Simulation summary

PtPd2NiSi4 (Pm, No. 6)
functional: r2SCAN+rVV10
remark: doubtful: it includes the strain energy of another functional's geometry
formation energy: -0.54 eV per atom

Au4AgIn2Sn (Pmm2, No. 25)
functional: PET-OMat-S (machine-learned potential)
formation energy: -0.15 eV per atom

cubic BaTiO3 (Pm-3m), started as Pm-3m
functional: SevenNet-0 (machine-learned potential)
formation energy: -3.13 eV per atom
measured: BaTiO3 (tetragonal, P4mm): formation enthalpy = -1641 kJ/mol

Ga5P2As3 (R3m, No. 160)
functional: SevenNet-l3i5+D3(BJ) (machine-learned potential)
formation energy: -0.35 eV per atom